Computed values

Formula, Symmetry, System, Functional, Result
Ba2RhAg, P63/mmc, -, vdW-DF3-opt2, formation energy -0.18 eV per atom
Bi6TaO12, "R-3, rhombohedral", -, r2SCAN meta-GGA, bulk modulus 76 GPa
Sc4SeS5, "C2/m, monoclinic", -, r2SCAN meta-GGA, net magnetic moment 0.00 μB per atom
Sr5As2P6, "C2/m, monoclinic", "temperature: 600, bands: hse06, carriers: holes, doping: 19", "AMSET without the carriers' screening of phonons (r2SCAN's bands fitted to HSE06's, with spin-orbit coupling)", mobility of holes at 600 K by AMSET 5 cm²/(V s); mobility of holes at 600 K by AMSET along the second-best axis 5 cm²/(V s); share of polar phonons in the pure crystal's scattering of holes at 600 K 95 %; rate at which polar phonons scatter holes in the pure crystal at 600 K 251.6 per ps; mobility with 10¹⁹ holes per cm³ at 600 K by AMSET 5 cm²/(V s); conductivity with 10¹⁹ holes per cm³ at 600 K by AMSET 7 S/cm
ZnTaO3(102) slab, "P-1, triclinic", -, r2SCAN meta-GGA, ionization potential 5.89 eV
CaSnO3, "R-3, rhombohedral", -, DD-r2SCANH with spin-orbit coupling, excess of the least direct gap over the band gap by DD-r2SCANH 0.27 eV
CaHgCd2Se4, "I-42m, tetragonal", temperature: 300, DFT (PBEsol), lattice thermal conductivity in its best direction at 300 K by the Boltzmann equation in PBEsol 0.83 W/(m K); mean lattice thermal conductivity with one isotope of each element at 300 K by the Boltzmann equation in PBEsol 0.81 W/(m K); share of the heat-carrying phonons' scattering that is by four-phonon collisions at 300 K by the Boltzmann equation in PBEsol 32.4 %; free path beyond which half of the heat is carried at 300 K by the Boltzmann equation in PBEsol 13.8 nm; lattice thermal conductivity along a at 300 K by the Boltzmann equation in PBEsol 0.83 W/(m K); lattice thermal conductivity along b at 300 K by the Boltzmann equation in PBEsol 0.83 W/(m K)
InIrO4, "P21/c, monoclinic", -, r2SCAN meta-GGA, formation energy -1.22 eV per atom
RbLaSi(CN2)4, I-4, -, r2SCAN+rVV10, volume 16.0 Å³ per atom
Ba2CaGe2N2, "P21/m, monoclinic", -, "phonons alone in r2SCAN, at 300 K", mean free path of electrons at 300 K in r2SCAN 10.9 nm
Cs2HfO3, "Cmcm, orthorhombic", -, G0W0 from r2SCAN (with r2SCAN's spin-orbit coupling added), computed least direct gap by G0W0 with spin-orbit coupling 6.22 eV; computed excess of the least direct gap over the band gap by G0W0 with spin-orbit coupling 0.04 eV
BaMn2O(PO4)2, "C2, monoclinic", -, r2SCAN+U, computed least direct gap 1.79 eV